Co_6 on Si(111) terminated with 1 ML CH3, counted as one CH3 per top Si atom, minimum-energy configuration found, non-reacted with the surface; PBEsol (remark: the same calculation in r2SCAN+rVV10 missed its lab check; may include a change of the surface itself; an atom lies within the surface; the lowest form lies wholly beneath the top layer; a larger cell may hold a lower, longer shape); per-atom dissociation energy of the supported cluster into isolated adatoms 1.05 eV; energy to remove one atom from the cluster as an isolated adatom 2.20 eV; formation energy per atom with respect to bulk metal 0.13 eV; per-atom atomisation energy of the adsorbed cluster into gas-phase atoms, leaving the clean slab 5.69 eV; dissociation energy into adsorbed 4-atom and 2-atom clusters 3.09 eV; dissociation energy into adsorbed 3-atom and 3-atom clusters 3.44 eV